Pb3Sr2GeSb3As (#8)
functional: hybrid DFT (HSE06)
remark: doubtful: it includes the strain energy of another functional's geometry
enthalpy of mixing ΔH_mix from the Cm end members Sr2Ge4Sb3As and Sr2Pb4Sb3As: 0.843 meV atom⁻¹

Pb2Sr2Ge2Sb3As (#8)
functional: DFT (LDA)
remark: doubtful: it includes the strain energy of another functional's geometry
enthalpy of mixing ΔH_mix from the Cm end members Sr2Ge4Sb3As and Sr2Pb4Sb3As: 23.69 meV atom⁻¹